DFT results

glassy InGaZnO4, O atom (bonded to 1 In, 1 Ga and 1 Zn; 3.07 Å from the defect) at an O vacancy (charge +2; the missing O was bonded to 3 In and 1 Zn; nearest metals In at 2.2 Å, In at 2.4 Å, Zn at 2.5 Å, In at 2.5 Å and Zn at 3.1 Å) | HSE06 on r2SCAN geometries (remark: such values missed their lab check; a learned potential made the glass) | quadrupole coupling C_Q of ¹⁷O: -5.83 MHz